Relaxed structures from a DFT study of interstitial Ag at the S core of the 30° Shockley partial in ZnS (F-43m)

They can include metastable forms and reference structures, such as a clean host or a free molecule. Learned potentials proposed many of the starting structures, and made any amorphous part.

Carriers that the clean core traps (288 S and 288 Zn atoms, charge -2), relaxed in r2SCAN:
576
Lattice="20.4859 -18.6917 0.9476 19.2474 18.6917 -1.1336 0 0 15.2456" pbc="T T T"
Zn 12.665 9.68 -0.457
Zn 25.902 9.76 -0.529
S 25.892 12.071 -0.49
S 21.553 5.833 -0.376
Zn 17.114 6.582 -0.369
Zn 23.742 6.624 -0.438
S 17.1 8.924 -0.396
S 23.712 8.951 -0.447
Zn 19.302 9.71 -0.395
S 12.692 12.029 -0.448
S 19.312 12.046 -0.368
Zn 14.904 12.805 -0.377
Zn 21.516 12.844 -0.402
S 21.548 15.174 -0.331
Zn 17.173 15.94 -0.285
Zn 12.993 0.314 -0.058
Zn 19.604 0.387 -0.114
Zn 17.557 -2.727 0.077
Zn 24.207 -2.72 0.084
S 15.384 -3.516 0.152
S 28.752 -3.431 0.186
Zn 28.741 -5.794 0.292
Zn 11.016 -2.729 0.329
S 13.258 -6.648 0.353
Zn 8.851 -5.836 0.548
S 8.828 -3.542 0.614
Zn 30.984 -2.71 0.578
S 35.444 -3.546 0.651
Zn 4.514 -2.707 0.737
S 4.593 -0.376 0.848
S 37.788 -0.411 0.78
Zn 35.614 0.381 0.837
S 31.141 -0.381 0.928
Zn 2.433 0.409 0.924
S 35.751 2.715 1.01
Zn 4.847 3.512 1.099
Zn 31.428 3.569 1.157
S 31.442 5.885 1.2
S 9.401 2.649 1.321
S 29.23 2.866 1.345
Zn 7.132 6.587 1.257
Zn 27.028 6.677 1.341
S 11.578 5.792 1.42
S 27.01 8.99 1.364
Zn 24.809 12.865 1.426
Zn 11.609 3.425 1.475
Zn 24.913 3.521 1.53
S 18.244 5.825 1.543
S 24.853 5.85 1.463
Zn 13.783 6.563 1.494
Zn 20.439 6.607 1.529
S 13.782 8.915 1.458
S 20.412 8.94 1.508
Zn 15.988 9.693 1.507
Zn 22.61 9.734 1.464
S 16.007 12.035 1.531
S 22.608 12.061 1.496
Zn 18.215 12.823 1.542
Zn 9.696 0.276 1.613
S 16.123 2.712 1.602
S 22.738 2.721 1.61
Zn 18.311 3.488 1.619
S 18.26 15.16 1.615
Zn 20.471 15.964 1.584
S 27.224 -0.409 1.693
S 20.724 -0.397 1.8
Zn 16.315 0.38 1.804
Zn 22.902 0.392 1.757
S 14.163 -0.408 1.867
Zn 29.26 0.624 1.898
S 23.095 -15.944 2.041
S 18.685 -3.505 1.989
S 25.344 -3.498 2.014
Zn 20.873 -2.726 1.966
Zn 27.555 -2.717 2.043
Zn 18.702 -15.176 2.079
S 18.766 -12.841 2.139
S 25.382 -12.831 2.126
Zn 20.971 -12.054 2.11
S 20.989 -9.717 2.122
Zn 23.196 -8.943 2.126
S 16.555 -6.618 2.14
S 23.184 -6.604 2.082
Zn 18.745 -5.833 2.082
Zn 25.393 -5.837 2.116
Zn 14.261 -2.728 2.053
Zn 14.395 -12.052 2.226
S 27.627 -9.742 2.192
Zn 16.58 -8.942 2.168
S 29.849 -6.606 2.219
S 12.111 -3.56 2.221
S 14.389 -9.733 2.253
Zn 29.838 -8.968 2.279
Zn 12.148 -5.859 2.263
Zn 9.969 -8.941 2.394
S 9.951 -6.632 2.437
Zn 32.073 -5.871 2.397
S 32.119 -3.527 2.472
Zn 7.78 -2.706 2.541
S 5.572 -3.509 2.632
Zn 34.348 -2.764 2.561
S 34.522 -0.427 2.734
Zn 5.706 0.429 2.747
Zn 38.881 0.394 2.696
S 1.323 -0.388 2.823
S 7.82 -0.406 2.812
Zn 32.356 0.365 2.821
Zn 34.672 3.507 2.926
S 32.482 2.709 3.035
S 5.95 2.759 3.014
Zn 8.224 3.458 3.149
Zn 30.344 6.666 3.117
S 8.228 5.821 3.184
S 28.131 5.948 3.248
Zn 28.152 3.65 3.263
Zn 10.452 6.562 3.31
S 10.457 8.928 3.254
Zn 25.907 9.76 3.281
S 25.897 12.076 3.321
S 12.783 2.694 3.425
S 26.019 2.733 3.43
S 14.918 5.814 3.413
S 21.555 5.835 3.435
Zn 17.118 6.587 3.444
Zn 23.745 6.63 3.371
S 17.103 8.927 3.415
S 23.715 8.956 3.364
Zn 12.669 9.69 3.356
Zn 19.305 9.713 3.416
S 12.69 12.04 3.364
S 19.315 12.048 3.443
Zn 14.904 12.81 3.438
Zn 21.519 12.847 3.41
S 19.441 2.718 3.537
Zn 14.977 3.469 3.493
Zn 21.624 3.503 3.508
S 21.552 15.178 3.479
Zn 17.17 15.943 3.529
Zn 26.149 0.392 3.611
S 10.908 -0.451 3.703
S 17.438 -0.398 3.722
S 23.987 -0.401 3.69
Zn 19.608 0.388 3.693
Zn 13.029 0.367 3.762
Zn 22 -15.167 3.948
S 22.001 -3.502 3.886
Zn 17.56 -2.726 3.887
Zn 24.202 -2.728 3.901
S 19.786 -15.96 3.978
S 22.068 -12.827 4.013
Zn 24.286 -12.054 4.029
S 24.309 -9.708 4.036
Zn 19.881 -8.943 4.028
S 19.862 -6.611 3.991
S 26.531 -6.59 4.035
Zn 15.439 -5.835 4.047
Zn 22.062 -5.835 3.981
S 15.387 -3.515 3.961
S 28.762 -3.427 3.995
S 15.477 -12.854 4.121
Zn 17.673 -12.06 4.052
S 17.683 -9.728 4.069
Zn 26.527 -8.945 4.088
Zn 28.743 -5.793 4.104
Zn 11.007 -2.719 4.13
Zn 13.282 -8.954 4.166
S 13.261 -6.643 4.158
S 11.08 -9.711 4.287
Zn 8.857 -5.839 4.361
S 8.834 -3.535 4.436
Zn 31.011 -2.748 4.382
S 35.439 -3.542 4.47
Zn 29.246 0.621 4.536
Zn 4.514 -2.699 4.551
S 37.777 -0.408 4.594
S 4.589 -0.366 4.658
S 31.278 -0.432 4.745
Zn 2.426 0.412 4.736
Zn 35.595 0.38 4.664
Zn 9.049 0.316 4.836
S 35.747 2.714 4.824
Zn 4.841 3.519 4.917
Zn 31.442 3.569 4.95
S 31.446 5.884 5.005
S 9.325 2.675 5.075
S 29.251 2.855 5.143
Zn 7.124 6.603 5.08
S 11.562 5.765 5.232
Zn 27.026 6.682 5.171
S 27.01 8.994 5.18
Zn 24.808 12.865 5.238
Zn 11.575 3.379 5.292
Zn 24.907 3.525 5.322
S 24.851 5.853 5.273
Zn 13.768 6.55 5.307
Zn 20.439 6.606 5.34
S 13.777 8.905 5.268
S 20.412 8.94 5.32
Zn 15.983 9.687 5.319
Zn 22.611 9.733 5.276
S 16.007 12.03 5.34
S 22.607 12.061 5.308
S 16.125 2.71 5.418
S 22.734 2.722 5.42
Zn 18.313 3.487 5.434
S 18.244 5.824 5.355
Zn 18.214 12.821 5.353
S 18.261 15.157 5.424
Zn 20.471 15.963 5.395
S 27.358 -0.356 5.511
S 20.713 -0.399 5.615
Zn 16.309 0.376 5.612
Zn 22.885 0.393 5.582
S 14.153 -0.406 5.676
S 18.683 -3.506 5.801
S 25.365 -3.478 5.824
Zn 20.871 -2.728 5.779
S 23.091 -15.941 5.851
Zn 18.699 -15.176 5.89
S 25.38 -12.826 5.939
Zn 20.972 -12.053 5.921
S 20.992 -9.715 5.933
Zn 23.199 -8.938 5.938
S 23.192 -6.597 5.894
Zn 18.744 -5.834 5.893
Zn 25.401 -5.822 5.928
Zn 14.255 -2.729 5.859
Zn 27.575 -2.675 5.85
S 18.766 -12.841 5.951
Zn 14.398 -12.051 6.035
S 27.625 -9.731 6.007
Zn 16.581 -8.942 5.979
S 16.554 -6.618 5.951
S 29.848 -6.603 6.032
S 12.105 -3.554 6.018
S 14.39 -9.733 6.061
Zn 29.838 -8.964 6.093
Zn 12.15 -5.851 6.065
Zn 9.971 -8.941 6.207
S 9.954 -6.632 6.249
Zn 32.072 -5.87 6.217
S 32.111 -3.527 6.304
S 5.571 -3.508 6.444
Zn 34.337 -2.753 6.379
Zn 7.782 -2.706 6.374
Zn 38.882 0.395 6.502
S 1.323 -0.389 6.633
S 7.807 -0.403 6.619
S 34.485 -0.414 6.563
Zn 5.684 0.409 6.585
Zn 32.309 0.416 6.684
Zn 34.674 3.513 6.74
S 5.93 2.747 6.829
S 32.476 2.739 6.855
Zn 30.339 6.651 6.926
Zn 8.197 3.443 6.961
S 8.221 5.812 6.995
Zn 28.147 3.581 7.058
S 28.136 5.902 7.054
Zn 10.446 6.554 7.121
S 10.454 8.922 7.065
Zn 25.902 9.761 7.094
S 25.892 12.073 7.133
S 12.767 2.672 7.231
S 26 2.744 7.235
S 14.911 5.805 7.223
S 21.553 5.833 7.248
Zn 23.742 6.624 7.185
S 17.099 8.923 7.227
S 23.712 8.952 7.176
Zn 12.667 9.682 7.168
Zn 19.301 9.71 7.228
S 12.693 12.031 7.175
Zn 14.905 12.805 7.246
Zn 21.515 12.843 7.222
Zn 14.957 3.457 7.302
Zn 21.626 3.502 7.321
Zn 17.111 6.582 7.255
S 19.311 12.045 7.254
S 21.546 15.174 7.292
Zn 17.172 15.941 7.338
Zn 26.19 0.428 7.372
S 19.442 2.716 7.351
S 10.922 -0.532 7.482
S 17.431 -0.4 7.533
S 24.016 -0.392 7.485
Zn 19.601 0.386 7.508
Zn 12.986 0.332 7.59
S 22.006 -3.499 7.695
Zn 17.554 -2.727 7.698
Zn 24.208 -2.721 7.707
S 19.786 -15.959 7.789
Zn 21.999 -15.166 7.761
S 22.067 -12.827 7.825
Zn 24.285 -12.054 7.845
S 24.308 -9.708 7.849
Zn 19.883 -8.942 7.84
S 19.864 -6.609 7.802
S 26.53 -6.588 7.848
Zn 22.064 -5.833 7.792
S 15.381 -3.515 7.769
S 28.752 -3.429 7.809
S 15.478 -12.849 7.933
Zn 17.675 -12.058 7.864
S 17.684 -9.726 7.88
Zn 26.525 -8.941 7.904
Zn 15.435 -5.835 7.857
Zn 28.742 -5.792 7.917
Zn 13.279 -8.958 7.974
S 13.257 -6.647 7.962
Zn 11.025 -2.728 7.981
S 11.078 -9.725 8.096
Zn 8.854 -5.848 8.173
S 8.839 -3.55 8.25
Zn 30.984 -2.708 8.201
S 35.443 -3.546 8.273
Zn 4.509 -2.709 8.368
S 37.786 -0.411 8.401
S 4.57 -0.377 8.482
Zn 35.612 0.382 8.459
S 31.142 -0.38 8.551
Zn 9.15 0.306 8.613
Zn 2.412 0.412 8.554
S 35.751 2.715 8.634
Zn 4.836 3.514 8.738
Zn 31.428 3.568 8.78
S 31.442 5.884 8.822
S 9.33 2.673 8.871
Zn 7.125 6.596 8.896
S 29.23 2.865 8.967
S 11.562 5.764 9.041
Zn 27.027 6.672 8.963
S 27.008 8.985 8.985
Zn 11.574 3.379 9.097
S 24.852 5.847 9.085
Zn 13.767 6.548 9.119
S 13.776 8.903 9.081
S 20.41 8.937 9.131
Zn 15.981 9.686 9.131
Zn 22.608 9.731 9.087
S 22.606 12.058 9.119
Zn 24.808 12.863 9.052
S 16.119 2.708 9.225
S 22.737 2.719 9.232
Zn 18.306 3.485 9.243
Zn 24.912 3.518 9.152
S 18.24 5.822 9.166
Zn 20.436 6.604 9.152
S 16.004 12.029 9.153
Zn 18.211 12.819 9.165
S 18.255 15.156 9.238
Zn 20.466 15.961 9.209
S 27.224 -0.41 9.316
S 20.723 -0.398 9.421
Zn 16.306 0.374 9.426
Zn 22.901 0.39 9.379
S 14.158 -0.413 9.493
Zn 29.26 0.623 9.521
S 18.683 -3.506 9.61
S 25.344 -3.499 9.638
Zn 20.871 -2.727 9.588
S 23.086 -15.943 9.666
Zn 18.702 -15.175 9.703
Zn 20.972 -12.055 9.735
S 20.989 -9.717 9.746
S 23.184 -6.605 9.707
Zn 18.742 -5.834 9.704
Zn 25.393 -5.838 9.743
Zn 14.255 -2.732 9.675
Zn 27.555 -2.717 9.667
S 18.766 -12.841 9.763
S 25.379 -12.83 9.753
Zn 14.395 -12.052 9.848
S 27.625 -9.736 9.82
Zn 16.579 -8.942 9.79
Zn 23.197 -8.944 9.753
S 16.552 -6.618 9.761
S 29.848 -6.605 9.843
S 12.119 -3.583 9.848
S 14.387 -9.733 9.872
Zn 29.838 -8.968 9.905
Zn 12.152 -5.874 9.881
Zn 9.969 -8.952 10.015
Zn 32.072 -5.871 10.021
S 9.954 -6.646 10.057
S 32.118 -3.527 10.095
Zn 34.348 -2.765 10.185
Zn 7.788 -2.705 10.179
S 5.574 -3.513 10.256
Zn 38.871 0.395 10.32
S 1.31 -0.392 10.448
S 7.83 -0.402 10.366
S 34.522 -0.427 10.357
Zn 5.704 0.397 10.393
Zn 32.356 0.365 10.444
Zn 34.671 3.507 10.549
S 5.937 2.739 10.64
S 32.481 2.709 10.658
Zn 30.343 6.662 10.74
Zn 8.208 3.427 10.772
S 8.225 5.8 10.807
Zn 28.152 3.647 10.886
S 28.129 5.945 10.871
Zn 10.447 6.549 10.932
S 10.454 8.918 10.876
Zn 25.903 9.75 10.903
S 25.891 12.062 10.943
S 12.766 2.669 11.039
S 14.91 5.802 11.034
Zn 23.742 6.624 10.993
S 17.098 8.921 11.038
S 23.71 8.949 10.986
Zn 12.665 9.684 10.979
Zn 19.3 9.708 11.039
S 12.688 12.035 10.987
Zn 21.514 12.841 11.033
S 26.018 2.731 11.053
Zn 14.955 3.454 11.111
Zn 21.622 3.5 11.13
S 21.553 5.831 11.057
Zn 17.109 6.58 11.066
S 19.309 12.043 11.065
Zn 14.901 12.806 11.06
S 21.544 15.17 11.101
Zn 26.148 0.391 11.234
S 19.439 2.715 11.159
Zn 17.168 15.941 11.152
S 10.919 -0.539 11.331
S 17.438 -0.4 11.343
S 23.986 -0.402 11.312
Zn 19.607 0.385 11.314
Zn 12.979 0.328 11.394
S 21.999 -3.503 11.508
Zn 17.557 -2.727 11.509
Zn 24.201 -2.729 11.524
S 19.784 -15.96 11.603
Zn 21.999 -15.168 11.579
S 22.068 -12.828 11.638
S 19.86 -6.611 11.613
Zn 22.06 -5.836 11.604
S 15.386 -3.519 11.583
S 28.761 -3.429 11.619
S 15.476 -12.853 11.743
Zn 17.672 -12.059 11.675
Zn 24.288 -12.059 11.662
S 17.681 -9.728 11.692
S 24.309 -9.712 11.663
Zn 26.528 -8.952 11.722
Zn 19.879 -8.943 11.651
S 26.531 -6.595 11.662
Zn 15.436 -5.837 11.67
Zn 28.742 -5.796 11.729
Zn 13.282 -8.96 11.789
S 13.26 -6.651 11.782
Zn 11.019 -2.741 11.785
S 11.079 -9.717 11.911
Zn 8.853 -5.859 11.979
Zn 31.01 -2.749 12.005
S 8.837 -3.567 12.052
S 35.437 -3.544 12.092
Zn 4.508 -2.711 12.176
S 37.774 -0.41 12.22
Zn 29.245 0.62 12.16
S 4.569 -0.382 12.28
Zn 35.593 0.379 12.288
S 31.278 -0.433 12.369
Zn 9.103 0.269 12.425
Zn 2.419 0.411 12.358
S 35.745 2.714 12.447
Zn 4.853 3.503 12.556
Zn 31.441 3.568 12.574
S 31.445 5.883 12.63
S 9.337 2.65 12.681
Zn 7.139 6.567 12.722
S 29.251 2.854 12.766
Zn 27.024 6.678 12.794
S 27.007 8.989 12.803
Zn 11.573 3.368 12.907
Zn 24.906 3.523 12.945
S 11.563 5.758 12.853
S 24.849 5.85 12.896
Zn 13.765 6.546 12.929
S 13.776 8.902 12.891
S 20.409 8.936 12.942
Zn 15.981 9.684 12.941
Zn 22.607 9.727 12.899
S 22.602 12.053 12.93
Zn 24.803 12.855 12.86
S 16.121 2.708 13.035
S 22.733 2.72 13.042
S 18.242 5.822 12.976
Zn 20.437 6.603 12.962
S 16.005 12.028 12.963
Zn 18.212 12.819 12.976
S 18.26 15.156 13.047
Zn 20.471 15.961 13.018
S 27.358 -0.357 13.133
Zn 18.309 3.485 13.054
S 20.713 -0.399 13.237
Zn 16.315 0.376 13.235
Zn 22.884 0.392 13.204
S 14.168 -0.415 13.297
S 18.681 -3.506 13.424
S 25.364 -3.479 13.446
Zn 20.869 -2.728 13.401
S 23.094 -15.944 13.478
Zn 18.698 -15.176 13.515
Zn 20.971 -12.053 13.546
S 23.191 -6.597 13.516
Zn 18.741 -5.834 13.516
Zn 14.257 -2.733 13.484
Zn 27.574 -2.676 13.473
S 18.765 -12.841 13.574
S 25.385 -12.839 13.567
S 27.629 -9.756 13.635
S 20.99 -9.715 13.556
Zn 16.579 -8.942 13.602
Zn 23.198 -8.938 13.562
S 16.552 -6.618 13.575
Zn 25.4 -5.823 13.552
Zn 14.397 -12.051 13.66
S 14.388 -9.733 13.688
Zn 29.836 -8.972 13.715
S 29.847 -6.61 13.655
Zn 12.149 -5.874 13.696
S 12.118 -3.581 13.661
Zn 9.968 -8.947 13.831
Zn 32.07 -5.873 13.839
S 9.95 -6.64 13.874
S 32.11 -3.529 13.927
Zn 34.336 -2.755 14.002
Zn 7.767 -2.688 13.958
S 5.562 -3.526 14.065
Zn 38.884 0.394 14.127
S 7.84 -0.435 14.178
S 34.485 -0.415 14.188
Zn 5.747 0.366 14.178
S 1.323 -0.392 14.259
Zn 32.309 0.415 14.307
Zn 34.673 3.512 14.363
S 5.95 2.719 14.457
S 32.475 2.738 14.478
Zn 8.237 3.337 14.608
S 8.236 5.75 14.631
Zn 30.338 6.652 14.551
Zn 28.146 3.581 14.681
S 28.135 5.903 14.678
Zn 10.442 6.545 14.739
S 10.453 8.915 14.687
S 14.915 5.805 14.844
S 12.772 2.669 14.854
S 26 2.744 14.858
Zn 14.958 3.456 14.92
Zn 21.625 3.502 14.944
Zn 26.19 0.428 14.995
S 19.442 2.717 14.971
S 10.908 -0.512 15.141
S 24.016 -0.392 15.108
S 17.436 -0.399 15.158
S 22.006 -3.498 15.318
S 19.787 -15.96 15.412
Zn 22.002 -15.169 15.385
S 22.067 -12.828 15.448
S 19.863 -6.609 15.424
Zn 22.063 -5.832 15.414
Zn 17.674 -12.057 15.487
Zn 24.286 -12.057 15.465
S 17.683 -9.726 15.503
S 24.308 -9.71 15.471
Zn 19.882 -8.941 15.462
Zn 26.527 -8.947 15.523
S 26.53 -6.593 15.469
Zn 15.435 -5.836 15.483
S 15.477 -12.85 15.556
Zn 13.279 -8.959 15.603
S 11.077 -9.723 15.723
